DFT results

Q: What does LDA give for the (112̄0) surface of lead cadmium telluride PbCdTe₂ in R3̄m, no. 166 (6.6 Å thick film)?
A: The density of states N(E) averaged over approximately EF ± 0.2 eV is 0.291 states/eV per atom.

Task: estimate the PBEsol result for the (100) surface of cobalt nickel silicide CoNiSi₂ in Pmn2₁, no. 31 (7.8 Å thick film).
Answer: density of states N(E) averaged over approximately EF ± 0.2 eV 0.486 states/eV per atom

Q: What does r2SCAN+rVV10 give for the (100) surface of barium aluminum silicide Ba₃Al₂Si₂ in Immm, no. 71 (8.5 Å thick film)?
A: The density of states N(E) averaged over approximately EF ± 0.2 eV is 0.790 states/eV per atom.

Q: What does AM05 give for χ-WCo₃?
A: The density of states N(E) averaged over approximately EF ± 0.2 eV is 1.012 states/eV per atom, the spin polarization near the Fermi level is -0.43 % and the highest spin magnetic moment among all atomic sites is 0.097 μ_B.

Q: What does PBE+SOC give for the beta-LiPb(110) surface (7.6 Å thick film) (remark: doubtful)?
A: The density of states N(E) averaged over approximately EF ± 0.2 eV is 0.350 states/eV per atom.

Q: What does PBE give for the Bi-I(112̄0) surface (4.6 Å thick film)?
A: The density of states N(E) averaged over approximately EF ± 0.2 eV is 0.343 states/eV per atom.

Task: estimate the vdW-DF-cx result for the (001) surface of titanium tantalum nitride TiTa₂N₃ in I4/mmm, no. 139 (6.5 Å thick film).
Answer: density of states N(E) averaged over approximately EF ± 0.2 eV 0.662 states/eV per atom

Q: What does r2SCAN give for the orthorhombic NiGe(001) surface in Pnma, no. 62 (8.8 Å thick film)?
A: The density of states N(E) averaged over approximately EF ± 0.2 eV is 0.439 states/eV per atom.

Q: What does PBEsol give for the strontium gold silicide SrAuSi₃ in I4mm, no. 107?
A: The density of states N(E) averaged over approximately EF ± 0.2 eV is 0.248 states/eV per atom.

Q: What does PBEsol give for Mo₂Cr intermetallic in I4/mmm, no. 139?
A: The density of states N(E) averaged over approximately EF ± 0.2 eV is 0.699 states/eV per atom and the mean Fermi velocity ⟨vF⟩ is 5.847 10⁵ m/s.

Q: What does LDA give for Ga₃PAsSb in P3m1, no. 156?
A: The density of states N(E) averaged over approximately EF ± 0.2 eV is 0.033 states/eV per atom.

Task: estimate the rev-vdW-DF2 result for InMnPCl in R3m.
Answer: density of states N(E) averaged over approximately EF ± 0.2 eV 0.642 states/eV per atom, mean Fermi velocity ⟨vF⟩ 2.803 10⁵ m/s, spin polarization near the Fermi level -52.57 % and highest spin magnetic moment among all atomic sites 2.758 μ_B

Task: estimate the PBEsol result for the Nb₃CN₂(001) surface in Immm, no. 71 (14.1 Å thick film).
Answer: density of states N(E) averaged over approximately EF ± 0.2 eV 0.475 states/eV per atom

Task: estimate the optB88-vdW result for the MoGeSi(001) surface in Cmcm, no. 63 (4.6 Å thick film).
Answer: density of states N(E) averaged over approximately EF ± 0.2 eV 0.765 states/eV per atom

Task: estimate the r2SCAN result for a thin (001)-oriented layer of iron boride FeB (about 8 Å thick, with nickel in place of the outermost iron).
Answer: density of states N(E) averaged over approximately EF ± 0.2 eV 0.390 states/eV per atom, spin polarization near the Fermi level -41.10 % and highest spin magnetic moment among all atomic sites 2.152 μ_B

Q: What does PBEsol give for the hafnium tungsten carbide HfWC in P3m1, no. 156?
A: The density of states N(E) averaged over approximately EF ± 0.2 eV is 0.362 states/eV per atom, the mean Fermi velocity ⟨vF⟩ is 2.249 10⁵ m/s, the polycrystalline shear modulus in the Voigt-Reuss-Hill approximation is 116.0 GPa, the isotropic Young's modulus in the Voigt–Reuss–Hill (VRH) scheme is 301.6 GPa, the elastic stiffness coefficient c11 is 440.9 GPa and the elastic stiffness coefficient c12 is 162.7 GPa.

Task: estimate the PBE result for the (100) surface of niobium chromium carbide NbCr₃C₄ in C2/m, no. 12 (14.4 Å thick film).
Answer: density of states N(E) averaged over approximately EF ± 0.2 eV 0.686 states/eV per atom, spin polarization near the Fermi level 37.68 % and highest spin magnetic moment among all atomic sites 1.861 μ_B

Task: estimate the PBEsol result for the (112̄0) surface of tantalum tungsten carbide TaWC in P3m1, no. 156 (6.1 Å thick film).
Answer: density of states N(E) averaged over approximately EF ± 0.2 eV 0.733 states/eV per atom

Task: estimate the vdW-DF2 result for an atomically thin sheet of tantalum sulfide TaS₂ in R3̄m, no. 166 (number of layers: 4).
Answer: density of states N(E) averaged over approximately EF ± 0.2 eV 0.514 states/eV per atom

Q: What does revPBE give for the (100) surface of iridium nickel germanide IrNiGe₂ in Pmn2₁, no. 31 (3.6 Å thick film)?
A: The density of states N(E) averaged over approximately EF ± 0.2 eV is 0.683 states/eV per atom.

Q: What does PBEsol give for Fe₂CoPt intermetallic in Cmcm, no. 63?
A: The density of states N(E) averaged over approximately EF ± 0.2 eV is 0.822 states/eV per atom, the spin polarization near the Fermi level is -52.81 % and the highest spin magnetic moment among all atomic sites is 2.672 μ_B.

Q: What does LDA give for the (001) surface of iron titanium sulfide FeTi₂S₄ in C2/m, no. 12 (5.0 Å thick film) (remark: doubtful)?
A: The density of states N(E) averaged over approximately EF ± 0.2 eV is 0.693 states/eV per atom.

Task: estimate the PBEsol+D3(BJ) result for Ga₂NAs in Pmn2₁, no. 31.
Answer: density of states N(E) averaged over approximately EF ± 0.2 eV 0.034 states/eV per atom

Task: estimate the r2SCAN result for the ordered W₀.₆Mo₀.₄(010) surface in Fmmm, no. 69 (6.7 Å thick film).
Answer: density of states N(E) averaged over approximately EF ± 0.2 eV 0.830 states/eV per atom

Q: What does RPBE give for a thin (110)-oriented layer of CoFe intermetallic (thickness ≈ 8 Å)?
A: The density of states N(E) averaged over approximately EF ± 0.2 eV is 0.605 states/eV per atom, the spin polarization near the Fermi level is -55.34 % and the highest spin magnetic moment among all atomic sites is 2.901 μ_B.

Task: estimate the PW91 result for the orthorhombic Ti₃Sn(001) surface (4.7 Å thick film).
Answer: density of states N(E) averaged over approximately EF ± 0.2 eV 1.971 states/eV per atom

Q: What does r2SCAN give for the (100) surface of osmium cadmium silicide Os₄Cd₃Si₃ in C2/m, no. 12 (7.0 Å thick film)?
A: The density of states N(E) averaged over approximately EF ± 0.2 eV is 0.750 states/eV per atom.

Q: What does r2SCAN give for a thin (100)-oriented layer of NaGa₄ intermetallic (about 8 Å thick, with aluminum in place of the outermost gallium) (remark: doubtful)?
A: The density of states N(E) averaged over approximately EF ± 0.2 eV is 0.351 states/eV per atom.

Q: What does PBE give for the (311) surface of Au in Fm-3m (13.8 Å film)?
A: The density of states N(E) averaged over approximately EF ± 0.2 eV is 0.298 states/eV per atom.

Q: What does PBEsol give for the (110) surface of Li2PdAl in F-43m (6.5 Å film) (remark: doubtful)?
A: The density of states N(E) averaged over approximately EF ± 0.2 eV is 0.509 states/eV per atom.

Q: What does PBEsol give for a (110) film of PtNiSi2 (about 9 Å thick, with Ru for the outermost Ni)?
A: The density of states N(E) averaged over approximately EF ± 0.2 eV is 0.354 states/eV per atom.

Q: What does r2SCAN give for the Cr₂GaC MAX phase(101̄0) surface in P6₃/mmc, no. 194 (12.3 Å thick film)?
A: The density of states N(E) averaged over approximately EF ± 0.2 eV is 0.602 states/eV per atom, the spin polarization near the Fermi level is 6.88 % and the highest spin magnetic moment among all atomic sites is 2.258 μ_B.